Calculated properties

[B3LYP-D4/C-PCM] first transition state in the aqueous oxidation of the Ge-Si bond of Ge(SiH3)2F-SiH3 (a cluster model of SiGe) by peracetic acid, 3 further explicit waters, etchant at 1 mol/L, multistep oxidation; at this point: Si-O forms and H transfer: Ge(central)–Si(leaving) bond length = 2.395 Å, magnitude of the unstable-mode frequency = 60 cm^-1
[B3LYP-D4/C-PCM] third transition state in the aqueous cleavage of the Ge-Si bond of Ge(SiH3)F2-SiH3 (a cluster model of SiGe) by F⁻, 3 further explicit waters, etchant at 1 mol/L, associative path; at this point: Ge-Si breaks: Ge(central)–Si(leaving) bond length = 3.444 Å, magnitude of the unstable-mode frequency = 67 cm^-1
[B3LYP-D4/C-PCM] second intermediate in the aqueous oxidation of the Ge-Si bond of GeH(GeH3)2-SiH3 (a cluster model of SiGe) by HO2⁻, 3 further explicit waters, etchant at 1 mol/L, multistep oxidation; at this point: with the bond broken and nothing in its place: Ge(central)–Si(leaving) bond length = 4.333 Å
[B3LYP-D4/C-PCM] first intermediate in the aqueous cleavage of the Ge-Si bond of Ge(OH)2F-SiH3 (a cluster model of SiGe) by water, 3 further explicit waters, in pure water, associative path; at this point: adduct: Ge(central)–Si(leaving) bond length = 2.392 Å
[B3LYP-D4/C-PCM] second transition state in the aqueous oxidation of the Ge-Si bond of GeHF2-SiH3 (a cluster model of SiGe) by peracetic acid, 3 further explicit waters, etchant at 1 mol/L, multistep oxidation; at this point: 2 Ge-O bonds form, Ge-Si breaks, O-O breaks and 2 H transfers: Ge(central)–Si(leaving) bond length = 2.548 Å, magnitude of the unstable-mode frequency = 173 cm^-1
[B3LYP-D4/C-PCM] first transition state in the aqueous oxidation of the Ge-Si bond of Ge(OSiH3)2(SiH3)-SiH3 (a cluster model of SiGe under its native oxide) by peracetic acid, 3 further explicit waters, etchant at 1 mol/L, multistep oxidation; at this point: Ge-O forms and 3 H transfers: Ge(central)–Si(leaving) bond length = 2.404 Å, magnitude of the unstable-mode frequency = 476 cm^-1, bond-forming Ge–O distance = 2.382 Å, ∠(forming bond, bond to LG) = 86 deg
[B3LYP-D4/C-PCM] first transition state in the aqueous cleavage of the Ge-Si bond of Ge(OSiH3)2(SiH3)-SiH3 (a cluster model of SiGe under its native oxide) by OH⁻, 3 further explicit waters, etchant at 1 mol/L, associative path; at this point: Ge-O forms and H transfer: Ge(central)–Si(leaving) bond length = 2.396 Å, magnitude of the unstable-mode frequency = 286 cm^-1, bond-forming Ge–O distance = 2.426 Å, ∠(forming bond, bond to LG) = 80 deg
[B3LYP-D4/C-PCM] intermediate 1 in the scission of the Ge-Si bond of SiGe (cluster model GeH(SiH₃)F-SiH₃) by the OH⁻ anion in an aqueous medium, 3 further explicit waters, etchant at 1 mol/L, associative path; at this point: adduct: Ge(central)–Si(leaving) bond length = 2.385 Å, interatomic distance between Ge and O in the new bond = 1.939 Å, angle θ between the newly formed bond and the bond to the leaving group (LG) = 103 deg